First-principles data

* Cs3RbLi2P2 (Pm): DFT-PBEsol (remark: doubtful) static dielectric constant 15.1
* CdPdRhSc (F4̄3m), in the unit cell of ScRhNiCd: hybrid DFT (HSE06) (remark: without LO-TO splitting) highest zone-center phonon 236 cm-1
* Hf₂GeSiO₈ (C2/m): AM05 electron effective mass 0.42 m_e
* Zn₂SiO₄ (I4̄2d): DFT (r2SCAN) lowest optical phonon at the zone centre (negative if imaginary) 103.6 cm⁻¹